Calculated properties

crystal; symmetry; case; method; remark; result
hexagonal WMoSe2Te2; P-6m2, No. 187; [11-20] axis strained uniaxially by -1%; rev-vdW-DF2; -; "energy relative to the unstrained structure 1.132 meV/atom; stress along the uniaxial loading direction (positive for tension) -1.544 GPa"
trigonal ScAl3B2N6; P3m1, No. 156; at a pressure of 4 GPa; PBE; -; volumetric strain -1.925 %
rhombohedral B2NP; R3m, No. 160; +1% equibiaxial strain in (0001); GFN1-xTB (tight binding); -; computed energy band gap 1.14 eV
cubic TiBiO3; Pm-3m, No. 221; -; r2SCAN; -; cell volume per atom 12.2 Å3/atom
tetragonal Ga2Al2PSb3; P-4m2, No. 115; -; MACE-MPA-0 (machine-learned potential); -; formation energy -0.20 eV atom⁻¹
orthorhombic AuIn4; Ccce, No. 68; -1% equibiaxial strain in (010); vdW-DF2; -; cell volume per atom 31.1 Å3/atom
cubic PrO2; -; at a pressure of 8 GPa; PET-OMat-S (machine-learned potential); without LO-TO splitting; maximum zone-center phonon frequency (no LO-TO splitting) 410 cm-1
trigonal Mo2SeTe3; P3m1, No. 156; [0001] axis strained uniaxially by -2%; rev-vdW-DF2; -; "a-axis lattice constant 3.482 Å; unit-cell edge length c 13.52 Å; volumetric mass density 7.650 g cm⁻³; mean nearest-neighbour (NN) spacing 2.670 Å; minimum first-shell distance around Se 2.568 Å; first-shell Se bond distance (max.) 2.568 Å"
rhombohedral SnSi6C7; R3m, No. 160; at a pressure of 8 GPa; r2SCAN; -; harmonic mean of the directional hole effective masses 0.611 m₀
orthorhombic HfZrO4; Pmma, No. 51; -; PBE+U; -; harmonic mean of the directional hole effective masses 2.622 m₀
rhombohedral Ti4NbN5; R-3m, No. 166; [0001] axis strained uniaxially by +3%; GFN1-xTB (tight binding); -; cell volume per atom 8.7 Å3/atom
monoclinic LaAsS3; P21/m, No. 11; -; PBEsol0; -; computed energy band gap 2.89 eV
rhombohedral Ge2Si3C3Sn2; R3m, No. 160; -; r2SCAN; -; formation energy 0.44 eV atom⁻¹
cubic Ag2ClBr; Fd-3m, No. 227; -; PBE+D3(BJ); doubtful: it includes the strain energy of another functional's geometry; formation energy -0.48 eV atom⁻¹
orthorhombic Sn2PbSi; Pmm2, No. 25; -; PET-OMat-S (machine-learned potential); without LO-TO splitting; maximum zone-center phonon frequency (no LO-TO splitting) 289 cm-1
orthorhombic Ga2Al3P2As3; Imm2, No. 44; -; PBE; -; harmonic mean of the directional hole effective masses 0.334 m₀